crystal, symmetry, case, functional, remark, result
tetragonal TiNbCo₄Ag₂, No. 115, "neutral Co vacancy (next to 4 Ag, 4 Co and 4 Nb), 32-atom simulation cell", PBEsol, -, mean outward shift of the defect site's first shell of neighbours -0.003 Å; largest shift of a host atom 0.036 Å
orthorhombic MoCuAl₂, No. 65, "neutral Al vacancy, 32-atom cell, chemical potentials of the pure elements", HSE06, doubtful: it includes the strain energy of another functional's geometry, formation energy 2.7 eV
orthorhombic CsMgZn₃P₃, No. 25, -, mBJ, -, mean electron effective mass 0.31 electron masses
AlAsSiS, P3m1, -, rVV10, -, hole mass (harmonic mean over directions) 0.418 m_e; shear modulus (Hill average) 20.02 GPa; Young's modulus (Hill average) 50.46 GPa; elastic constant C11 120.1 GPa; elastic constant C12 27.99 GPa